Simulation summary

1. ordered Sn₀.₅Ge₀.₅Te (R3m, #160), tellurium-on-tin antisite defect (TeSn), in the growth that favours it most: r²SCAN+rVV10 with HSE06 band edges (remark: further charges may be stable) formation energy with Fermi level at valence band top (charge 0) 0.17 eV